Formula  Space group  Method  Remark  Result
hexagonal InGaO₃ (0001) on top of β-K₂SO₄ (100)  -  r²SCAN+rVV10 with HSE06 band edges  -  barrier height for holes going from InGaO₃ to K₂SO₄ -0.299 eV; barrier height for electrons going from K₂SO₄ to InGaO₃ -4.58 eV
triclinic HfZrO₄ (110) [baddeleyite (110)] on top of rhombohedral ZnSnF₆ (112̄0)  -  r²SCAN+rVV10  -  work per unit area to separate the interface into two free surfaces 2.08 J/m^2; minimum atom–atom distance between film and substrate 1.96 angstrom; interface dipole potential step ΔV -3.01 eV
hexagonal Re (101̄0) contact on orthorhombic GeSe (100)  -  r²SCAN+rVV10 with HSE06 band edges  this method failed a lab check: a barrier's change between two metals on one substrate  electron injection barrier 0.462 eV; hole injection barrier 0.870 eV
Ibam SiS2(110) on R-3m CuGaO2(11-20)  -  r²SCAN+rVV10  -  work per unit area to separate the interface into two free surfaces 0.374 J/m^2; minimum atom–atom distance between film and substrate 2.54 angstrom; interface dipole potential step ΔV -0.696 eV
bilayer with MgAl₂Se₄ on top of HfSSe  -  r²SCAN+rVV10 with HSE06 band edges  unreliable, as it has next to no gap  barrier height for electrons going from HfSSe to MgAl₂Se₄ 1.51 eV
Aea2 Si2CN4(100) on I4/mmm Ca4Sb2O(001)  -  r²SCAN+rVV10 with HSE06 band edges  -  barrier height for holes going from Si₂CN₄ to Ca₄Sb₂O -2.15 eV; barrier height for electrons going from Ca₄Sb₂O to Si₂CN₄ 2.26 eV
film of Ru₃Hf on a-HfO₂  -  r²SCAN with HSE06 band edges  a learned potential made the glass; doubtful  hole injection barrier 3.79 eV
orthorhombic Ca₂Sn (100) on top of orthorhombic Sr₂Si (100)  -  r²SCAN+rVV10 with HSE06 band edges  -  barrier height for holes going from Ca₂Sn to Sr₂Si 0.637 eV; barrier height for electrons going from Sr₂Si to Ca₂Sn 0.224 eV
a-SiO₂/a-HfO₂ (Nd oxide layer)  -  r2SCAN meta-GGA  a learned potential made the glass  Vt shift -0.508 V; change in thickness on adding the layer 2.70 angstrom; energy difference ΔE per cation relative to the parent oxide crystal -0.358 eV
Hg₀.₂₅Mg₀.₇₅S₀.₃₇₅Se₀.₃₁₂₅Te₀.₃₁₂₅/In₀.₁₈₇₅Al₀.₈₁₂₅As₀.₂₅Sb₀.₇₅ interface (substrate: GaSb(110))  -  HSE06 + spin-orbit coupling  this method failed a lab check: barrier for electrons  barrier height for electrons going from Hg₀.₂₅Mg₀.₇₅S₀.₃₇₅Se₀.₃₁₂₅Te₀.₃₁₂₅ to In₀.₁₈₇₅Al₀.₈₁₂₅As₀.₂₅Sb₀.₇₅ 0.816 eV
F-43m InP(110) on Pnnm OsSb2(010)  -  r²SCAN+rVV10  -  work per unit area to separate the interface into two free surfaces 1.39 J/m^2; minimum atom–atom distance between film and substrate 2.45 angstrom; interface dipole potential step ΔV 0.0482 eV
hexagonal Mg (0001) on top of cubic NaF (100)  -  r²SCAN+rVV10  -  minimum atom–atom distance between film and substrate 2.15 angstrom; interface dipole potential step ΔV 2.14 eV
Sc₅MoN₆  C2/m, #12  r2SCAN meta-GGA  -  driving force (−ΔE) for reaction with solid copper 0.00 eV per Cu atom; first-step copper uptake by weight of starting material 0.0 %
I4/mcm Nb5Si3(100) on P-1 HfZrO4(001) [baddeleyite (001)]  -  r²SCAN+rVV10  this method failed a lab check: work of separation  work per unit area to separate the interface into two free surfaces 2.06 J/m^2
Fm-3m Pt(111) on Cmcm BaPdS2(110)  -  r²SCAN+rVV10 with HSE06 band edges  this method failed a lab check: a barrier's change between two metals on one substrate  electron injection barrier 0.00813 eV; hole injection barrier 1.19 eV
monoclinic HgCdO₂ (100) on top of tetragonal SnO₂ (110)  -  r²SCAN+rVV10  -  work per unit area to separate the interface into two free surfaces 0.958 J/m^2; minimum atom–atom distance between film and substrate 2.10 angstrom; interface dipole potential step ΔV -0.551 eV